First-principles data

Within HSE06-D3(BJ)//r²SCAN+rVV10, the reaction CBr4(g) → CBr3* + Br* (dissociative adsorption; CBr3 goes to the N atom and Br to the Al atom) at two bonded surface atoms (bare Al and bare N) on clean (11-20) AlN (computational cell spanning 1.07 nm^2) (remark: its k-points omit Γ, so the gap may be too wide) is found to have a calculated gap of the thin slab with its surface states (before the step) of 4.75 eV, a highest occupied level of the slab (before the step, relative to vacuum) of -6.55 eV, a lowest unoccupied level of the slab (before the step, relative to vacuum) of -1.80 eV, a calculated gap of the thin slab with its surface states (after the step, with any gaseous product gone) of 2.11 eV, a highest occupied level of the slab (after the step, with any gaseous product gone, relative to vacuum) of -6.20 eV and a lowest unoccupied level of the slab (after the step, with any gaseous product gone, relative to vacuum) of -4.09 eV.
Within HSE06-D3(BJ)//r²SCAN+rVV10, the etch step (*Ge)GeI3 → *GeI + GeI2(g) (GeI2 leaving; once the site has reacted with 2 HI) on (2×1)-reconstructed Ge(100) surface with each dimer atom capped by a single H (lateral cell size: 1.28 nm²) (remark: its k-points omit Γ, so the gap may be too wide; may include the relief of strain in an etched pit) is found to have a calculated gap of the thin slab with its surface states (after the step, with any gaseous product gone) of 1.84 eV, a highest occupied level of the slab (after the step, with any gaseous product gone, relative to vacuum) of -5.35 eV and a lowest unoccupied level of the slab (after the step, with any gaseous product gone, relative to vacuum) of -3.51 eV.
Within r²SCAN+rVV10, the reaction O-H* + O-W(NtBu)2(NMe2)* → (O)2W(NtBu)2* + HNMe2 (later ligand exchange; following O-H* + W(NtBu)2(NMe2)2 → O-W(NtBu)2(NMe2)* + HNMe2; the grafted W is bonded to one O and two OH of the surface) on hydroxylated α-Al2O3(0001) surface bearing 15.3 bridging OH per nm² (computational cell spanning 1.37 nm^2) is found to have a calculated gap of the thin slab with its surface states (before the step) of 3.56 eV and a calculated gap of the thin slab with its surface states (at the transition state) of 4.12 eV.
The etch step (*Si)GeF3 + HF(g) → *SiH + GeF4(g) (HF breaking the last Ge-Si back bond; once the site has reacted with 2 F2) on Si0.5Ge0.5(100)-(2×1), with one F on each dimer atom (at the Ge that starts bonded to F at 1.70, F at 1.76, F at 1.76, F at 2.27 and Si at 2.37 Å, whose 2.37 Å bond breaks, 1.22 nm² cell) was studied in HSE06-D3(BJ)//r²SCAN+rVV10 (remark: its k-points omit Γ, so the gap may be too wide; may include the relief of strain in an etched pit; one random arrangement of the alloy; other bonds change too), where its calculated gap of the thin slab with its surface states (after the step, with any gaseous product gone) equals 2.07 eV, its highest occupied level of the slab (after the step, with any gaseous product gone, relative to vacuum) equals -7.36 eV and its lowest unoccupied level of the slab (after the step, with any gaseous product gone, relative to vacuum) equals -5.29 eV.